First-principles data

formula; space group; method; result
MnO8P2; C2/c, No. 15; r2SCAN+U shifted to the HSE06 gap; "refractive index at 589 nm (at 5° from c) 1.89; refractive index at 589 nm (along b) 1.91; refractive index at 589 nm (nearly perpendicular to the bc plane) 2.07"
Ag2Cl2F2Hg; C2/m, No. 12; r2SCAN shifted to the HSE06 gap; "refractive index at 589 nm (at 47° from c) 1.94; refractive index at 589 nm (at 22° from a) 2.20; refractive index at 589 nm (along b) 2.23"
CdCl5K2Tl; Immm, No. 71; r2SCAN shifted to the HSE06 gap + SOC; "refractive index at 589 nm (along a) 1.78; refractive index at 589 nm (along b) 1.77; refractive index at 589 nm (along c) 1.75"
BiCu2O2S2Y; P4mm, No. 99; r2SCAN shifted to the HSE06 gap; "refractive index at 589 nm (across c) 3.08; refractive index at 589 nm (along c) 3.00"
CuGaSTe; I212121, No. 24; r2SCAN shifted to the HSE06 gap; "refractive index at 589 nm (along a) 3.38; refractive index at 589 nm (along b) 3.36; refractive index at 589 nm (along c) 3.34"
CsCu3Er2Se5; Cmcm, No. 63; r2SCAN shifted to the HSE06 gap; "refractive index at 589 nm (along a) 2.96; refractive index at 589 nm (along b) 2.98; refractive index at 589 nm (along c) 3.14"
Br6CrY; C2, No. 5; r2SCAN+U+rVV10 shifted to the HSE06 gap; "refractive index at 589 nm (nearly perpendicular to the ab plane) 2.04; refractive index at 589 nm (at 5° from a) 2.09; refractive index at 589 nm (along b) 2.09"
TlU(AsO4)2; P-3m1; r2SCAN+U shifted to the HSE06 gap; "refractive index at 589 nm (across c) 1.85; refractive index at 589 nm (along c) 1.91"
CaCuS3Y; Cmcm, No. 63; r2SCAN shifted to the HSE06 gap; "refractive index at 589 nm (along a) 2.63; refractive index at 589 nm (along b) 2.57; refractive index at 589 nm (along c) 2.62"
CaNaO4Pa; Imma, No. 74; r2SCAN shifted to the HSE06 gap; "refractive index at 589 nm (along a) 1.71; refractive index at 589 nm (along b) 1.83; refractive index at 589 nm (along c) 1.83"
NpS4ScTl2; P2/m, No. 10; r2SCAN+rVV10 shifted to the HSE06 gap; "refractive index at 589 nm (along b) 2.95; refractive index at 589 nm (nearly perpendicular to the ab plane) 3.16; refractive index at 589 nm (at 7° from a) 3.68"
AtBa2Br3; P-4m2, No. 115; r2SCAN shifted to the HSE06 gap + SOC; "refractive index at 589 nm (across c) 1.92; refractive index at 589 nm (along c) 1.93"
Al4As2BaO12; I4/m, No. 87; r2SCAN shifted to the HSE06 gap; "refractive index at 589 nm (across c) 1.79; refractive index at 589 nm (along c) 1.82"
GaGeRe; I4mm, No. 107; r2SCAN shifted to the HSE06 gap; "refractive index at 589 nm (across c) 4.73; refractive index at 589 nm (along c) 5.72"
CrHfO6Ta; P42nm, No. 102; r2SCAN+U shifted to the HSE06 gap; "refractive index at 589 nm (across c) 2.14; refractive index at 589 nm (along c) 2.26"
F2H2NP; P21/c, No. 14; r2SCAN+rVV10 shifted to the HSE06 gap; "refractive index at 589 nm (along b) 1.57; refractive index at 589 nm (at 14° from c) 1.57; refractive index at 589 nm (at 11° from a) 1.67"